{"formula": "diamond cubic elemental silicon", "case": "Ge_{Si}-Hᵢ, +1 charge state, symmetry close to C3v", "xc": "HSE06 at r²SCAN's lattice", "remark": "the structure may be metastable in r2SCAN", "defect bond length d_H-Si from a single-k-point calculation in the 64-site supercell [Å]": 1.551}
{"formula": "sinoite (disilicon dinitride oxide)", "case": "O_{N}-Hᵢ, q = 0, point group C1", "xc": "r2SCAN", "H-Si bond distance at the defect site [Å]": 1.460, "mean O–Si distance (defect O to 2 Si neighbours) [Å]": 1.635, "total spin magnetic moment [μB]": 0}
{"formula": "alpha-quartz SiO2", "sg": "P3221", "case": "F on O's site next to interstitial H, charge 0, C1 symmetry", "xc": "r2SCAN", "H-Si bond distance at the defect site [Å]": 1.439, "F-Si bond distance at the defect site [Å]": 1.582, "total spin magnetic moment [μB]": 0}
{"formula": "β-trisilicon tetranitride", "case": "V_{N}-Hᵢ, q = -2, point group Cs", "xc": "PBEsol at r²SCAN's lattice", "H-Si bond distance at the defect site [Å]": 1.565}